Computed values

reaction 5/2 Al(C2H5)3(g) + 1/2 [RuF5]2(g) → Ru(s) + 5/2 Al(C2H5)2F(g) + 5/2 C2H4(g) + 5/2 HF(g)
functional: ωB97M(2) with measured sublimation enthalpies
remark: the same calculation in ωB97M-V missed its lab check
change in enthalpy on reaction, ΔH, at 298 K: -6.02 eV

the reaction 5 MoO2Cl2(g) + 11 Si2Cl6(g) + 10 H2(g) → Mo5Si3(s) + 19 SiCl4(g) + 10 H2O(g)
functional: CCSD(T) with measured sublimation enthalpies and rev-vdW-DF2's formation energy of the solid
change in enthalpy on reaction, ΔH, at 298 K: -16.37 eV

the reaction WCl6(g) + 3 CH3CH2OH(g) → W(s) + 3 CH3CHO(g) + 6 HCl(g)
functional: CCSD(T) with measured sublimation enthalpies
change in enthalpy on reaction, ΔH, at 298 K: 2.05 eV

reaction of one TiF4, one Si2Cl6 and 5 H2, all in the gas phase, to give one solid TiSi2 plus 6 gaseous HCl and 4 gaseous HF
functional: CCSD(T) with measured sublimation enthalpies and rev-vdW-DF2's formation energy of the solid
change in enthalpy on reaction, ΔH, at 298 K: 7.40 eV

reaction Pt(CH2CHCH2)2(g) + 1/2 O2(g) → Pt(s) + 2 CH2CCH2(g) + H2O(g)
functional: CCSD(T) with measured sublimation enthalpies
change in enthalpy on reaction, ΔH, at 298 K: -0.91 eV

reaction MoCl4(g) + 4 SiH2I2(g) → MoSi2(s) + 2 SiCl2(g) + 8 HI(g)
functional: ωB97M(2) with measured sublimation enthalpies and rev-vdW-DF2's formation energy of the solid
remark: the same calculation in ωB97M-V missed its lab check
change in enthalpy on reaction, ΔH, at 298 K: 3.01 eV

reaction Co(tmeda)Cl2(g) + CH3OH(g) → Co(s) + CH3N(CH3)CHCHN(CH3)CH3(g) + HCHO(g) + H2(g) + 2 HCl(g), tmeda: tetramethylethylenediamine
functional: ωB97M-V with measured sublimation enthalpies
remark: this method missed its lab check
change in enthalpy on reaction, ΔH, at 298 K: 3.37 eV

reaction Co(EtCp)2(g) + Si2Cl6(g) + 8 H2(g) → CoSi2(s) + 7 C2H4(g) + 6 HCl(g)
functional: ωB97M-V with measured sublimation enthalpies and rev-vdW-DF2's formation energy of the solid
remark: this method missed its lab check
change in enthalpy on reaction, ΔH, at 298 K: 4.43 eV